Calculations on polar orthorhombic (Pca21) Hf0.5Zr0.5O2 with Ce on 18.8% of the cation sites (stress-free, one quasi-random Hf13Zr13Ce6O64 cell) with LDA (remark: not checked against measurements) yield an average high-frequency dielectric constant ε∞ of 5.82.